Within r2SCAN, Nb$_{2}$Hf$_{3}$B$_{6}$ (Cmmm, orthorhombic) is found to have an orbital-resolved DOS at E$_{F}$ for Hf 5d (eV⁻¹ per Hf atom) of 0.40, an orbital-resolved DOS at E$_{F}$ for Nb 4d (eV⁻¹ per Nb atom) of 0.50 and an orbital-resolved DOS at E$_{F}$ for B 2p (eV⁻¹ per B atom) of 0.067.

Within r2SCAN, MnZr$_{2}$Mg (P4/mmm, tetragonal) is found to have an orbital-resolved DOS at E$_{F}$ for Zr 4d (eV⁻¹ per Zr atom) of 0.82 and an orbital-resolved DOS at E$_{F}$ for Mn 3d (eV⁻¹ per Mn atom) of 0.26.

Within r2SCAN, Au$_{2}$Pd$_{2}$Sc$_{3}$ (C2/m, monoclinic) is found to have an orbital-resolved DOS at E$_{F}$ for Sc 3d (eV⁻¹ per Sc atom) of 0.94, an orbital-resolved DOS at E$_{F}$ for Pd 4d (eV⁻¹ per Pd atom) of 0.15 and an orbital-resolved DOS at E$_{F}$ for Au 5d (eV⁻¹ per Au atom) of 0.096.

Within r2SCAN, Ni$_{6}$HfSi$_{4}$ (P$\bar{6}$m2, hexagonal) is found to have an orbital-resolved DOS at E$_{F}$ for Hf 5d (eV⁻¹ per Hf atom) of 1.29, an orbital-resolved DOS at E$_{F}$ for Ni 3d (eV⁻¹ per Ni atom) of 0.72 and an orbital-resolved DOS at E$_{F}$ for Si 3p (eV⁻¹ per Si atom) of 0.31.